DFT results

## Ba₂LaAg₅Se₆ (C2/m)
phonons at Γ and the response to a field (r²SCAN+rVV10) results
static permittivity, as AMSET was given it: 14.0
polar phonon's effective energy: 19 meV